Calculated properties

- the (30-34)[1-210] symmetric tilt grain boundary in hcp Hf: RPBE (remark: the same calculation in r2SCAN missed its lab check) grain boundary energy per unit area 0.728 J m-2